With r2SCAN+SOC, we obtain for holes in As2S3 [C2/m] (remark: The undoped crystal's own electrons and holes change the coefficient by 10 μV/K or more up to 10¹⁹ per cm³ at 900 K, and the second set's often at heavier doping and lower temperature too. Those values hang on the gap, and on giving electrons and holes the same relaxation time. r2SCAN usually makes a gap too narrow. HSE06 gives these bands a gap of 1.42 eV) a maximum PF/τ at 300 K of 20 ×10¹⁰ W/(m K² s), a maximum PF/τ at 600 K of 35 ×10¹⁰ W/(m K² s) and a maximum PF/τ at 900 K of 46 ×10¹⁰ W/(m K² s). With r2SCAN+U, we obtain for SnCrF4 [C2/c] (remark: has imaginary modes) a most negative vibrational frequency of the lattice of -88 cm⁻¹, a frequency of the highest phonon mode of 502 cm⁻¹ and a highest zone-centre LO frequency of 502 cm⁻¹. Calculations on ordered Mg0.5Cd0.5SnAs2 [I-4] with r2SCAN+rVV10 yield a NN Mg–As separation of 2.61 Å, a NN Sn–As separation of 2.61 Å and a NN Cd–As separation of 2.65 Å. With r2SCAN+rVV10, we obtain for SnSr4Se5 [I4] (at T = 300 K) a κ_lat (a axis) of 3.0 W/mK, a κL along b of 3.0 W/mK and a lattice thermal conductivity κl in the c direction of 3.0 W/mK. Calculations on SnTiO4 [I4_1md] with DFT (r2SCAN) yield a centre wavenumber of the strongest Raman band of 589 cm⁻¹, a percentage of the total Raman spectral area in the strongest line of 25, a Raman scattering efficiency of the most intense mode of 310 ×10⁻⁹ per cm per sr, a differential Raman cross section per unit volume summed over all lines of 1200 ×10⁻⁹ per cm per sr and an isotropic average of the electronic dielectric tensor of 5.36. With DFT (r2SCAN), we obtain for Pt2BaP3 [P2_1/c] (at T = 600 K) a heat-carrier mean free path (median) of 7.4 nm, a median speed of heat-carrying phonons of 1.8 km s⁻¹ and a median τph (heat carriers) of 4.5 ps. Calculations on TaMnO4 [P-1] with r2SCAN+U yield an rms vibrational amplitude of manganese along a single axis at T = 298 K of 0.065 Å, an rms vibrational amplitude of tantalum along a single axis at T = 298 K of 0.059 Å and an rms vibrational amplitude of oxygen along a single axis at T = 298 K of 0.074 Å. With r2SCAN+rVV10, we obtain for AgMgGaSe3 [Cm] an rms vibrational amplitude of silver along a single axis at T = 0 K of 0.056 Å, an rms vibrational amplitude of magnesium along a single axis at T = 0 K of 0.062 Å, an rms vibrational amplitude of gallium along a single axis at T = 0 K of 0.046 Å and an rms vibrational amplitude of selenium along a single axis at T = 0 K of 0.046 Å. With HSE06+SOC, we obtain for p-type transport in SnB2S4 [Cccm] a Seebeck coefficient at 300 K and a carrier concentration of 1e+18 cm⁻³ of 568 μV/K, a Seebeck coefficient at 300 K and a carrier concentration of 1e+19 cm⁻³ of 370 μV/K, a Seebeck coefficient at 300 K and a carrier concentration of 1e+20 cm⁻³ of 177 μV/K and a Seebeck coefficient at 300 K and a carrier concentration of 1e+21 cm⁻³ of 41 μV/K. Calculations on InAuHo [P-62m] with DFT (r2SCAN) yield a ρ(300 K) of 39.0 μΩ cm. With r2SCAN+rVV10, we obtain for PdSiS3 [C2/m] (at T = 300 K) a κ_lat (a axis) of 1.4 W/mK, a κL along b of 53 W/mK and a lattice thermal conductivity κl in the c direction of 1.9 W/mK. Calculations on CdCu2GeSe2S2 [Fmm2] (at T = 300 K) with DFT (r2SCAN) yield a phonon frequency at 50% of cumulative κ_lat (grain size 100 nm) of 40 cm⁻¹ and a phonon frequency at 90% of cumulative κ_lat (grain size 100 nm) of 88 cm⁻¹. Calculations on Ga2MnTeO8 [Cmmm] (at T = 600 K) with r2SCAN+U yield a κ_lat (a axis) of 11 W/mK, a κL along b of 6.0 W/mK and a lattice thermal conductivity κl in the c direction of 13 W/mK. With r2SCAN+rVV10 and r2SCAN, we obtain for In2Ba4Se2S5 [P4/mbm] a Fröhlich α (electrons) of 1.53, a binding energy of the electron polaron of 42 meV, a conduction-band polaron mass of 0.50 m₀ and a mean energy of the longitudinal polar phonons of 27 meV. With HSE06+SOC, we obtain for holes in K2Hg3Ge2S8 [C2] a Seebeck coefficient at 600 K and a carrier concentration of 1e+18 cm⁻³ of 553 μV/K, a Seebeck coefficient at 600 K and a carrier concentration of 1e+19 cm⁻³ of 356 μV/K, a Seebeck coefficient at 600 K and a carrier concentration of 1e+20 cm⁻³ of 172 μV/K and a Seebeck coefficient at 600 K and a carrier concentration of 1e+21 cm⁻³ of 55 μV/K. Calculations on Mg2TeO5 [C2/c] (at 300 K) with DFT (r2SCAN) yield an a-axis lattice thermal conductivity of a single 100 nm grain of 5.0 W/mK, a κL along b in a single 100 nm grain of 5.8 W/mK and a lattice contribution to the thermal conductivity along c within one grain of size 100 nm of 9.4 W/mK. With r2SCAN+SOC, we obtain for n-type conduction in Sn2CuAs3 [Cc] (remark: The undoped crystal's own electrons and holes change the coefficient by 10 μV/K or more up to 10¹⁹ per cm³ at 300 K, up to 10²⁰ at 600 K and up to 10²⁰ at 900 K, and the second set's often at heavier doping and lower temperature too. Those values hang on the overlap, and on giving electrons and holes the same relaxation time. r2SCAN can close a real gap) a Seebeck coefficient at 300 K and a carrier concentration of 1e+18 cm⁻³ of -58 μV/K, a Seebeck coefficient at 300 K and a carrier concentration of 1e+19 cm⁻³ of -116 μV/K, a Seebeck coefficient at 300 K and a carrier concentration of 1e+20 cm⁻³ of -95 μV/K and a Seebeck coefficient at 300 K and a carrier concentration of 1e+21 cm⁻³ of -24 μV/K. Calculations on InScF6 [R-3] with DFT (r2SCAN) yield a ΔE_hull of 1 meV/atom, a crystal binding energy relative to isolated atoms of 4.99 eV/atom and a mass per unit volume of 3.72 g/cm3. Calculations on AGGS [I-4] with DFT (r2SCAN) yield a refractive index for light polarized perpendicular to the c axis of 2.398 and a n (E ∥ c) of 2.397. With DFT (r2SCAN), we obtain for alpha-tantalum (at T = 600 K) (remark: metallic, and in good metals electrons carry most of the heat; by r2SCAN, their part is 51 W/(m K) at 300 K; the lattice part leaves out scattering by electrons, so may be too high) a κL of 34 W/mK, an isotope-pure lattice thermal conductivity (LTC) of 34 W/mK, a lattice contribution to the thermal conductivity with 100 nm grains of 24 W/mK, a thermal diffusivity α (lattice only) of 15 mm²/s, a constant-volume heat capacity of 2.28 MJ/(m³ K) and a heat-capacity-weighted anharmonic phonon linewidth as a percentage of frequency of 0.59. Calculations on NiZrSi [Pnma] with HSE06+SOC yield an intrinsic charge-carrier density (ni, 300 K) of 1.5e+20 per cm³, an intrinsic charge-carrier density (ni, 600 K) of 2.2e+20 per cm³ and an intrinsic charge-carrier density (ni, 900 K) of 3.7e+20 per cm³. With DFT (r2SCAN), we obtain for Hf4BN3 [Pm-3m] a plasma frequency ωp of 5.8 eV, a root-mean-square Fermi velocity of 0.77 ×10⁶ m/s, a N_↑(EF) + N_↓(EF) of 0.26 per eV per atom, a λep of 0.60, an electron–phonon transport coupling constant λtr of 0.74 and a phonon energy ħω where cumulative λtr(ω) reaches λtr/2 of 20 meV. Calculations on BaZnBe2B2O6F2 [P-3] with DFT (r2SCAN) yield a position of the strongest infrared absorption band of 1250 cm⁻¹, an infrared intensity IIR of the strongest IR-active phonon of 4756 km/mol, a sum of IR intensities of 10093 km/mol and a maximum polar-mode LO frequency ωLO of 1381 cm⁻¹. With r2SCAN+SOC, we obtain for p-type transport in cubic WCaSr2O6 a Seebeck coefficient at 900 K and a carrier concentration of 1e+18 cm⁻³ of 852 μV/K, a Seebeck coefficient at 900 K and a carrier concentration of 1e+19 cm⁻³ of 654 μV/K, a Seebeck coefficient at 900 K and a carrier concentration of 1e+20 cm⁻³ of 456 μV/K and a Seebeck coefficient at 900 K and a carrier concentration of 1e+21 cm⁻³ of 257 μV/K.